At the PBEsol at r2SCAN's lattice level, the hydrogen–aluminum complex (Hᵢ–Al_Mg) in MgO (Fm-3m) (charge state 0, Cs symmetry) shows a mean H–Mg distance over 3 neighbors of the defect H atom in a 78-site cell with one k-point of 1.754 Å and a smallest bond length r(Al–O) at the defect centre (78-site cell, one-point Brillouin-zone sampling) of 1.802 Å.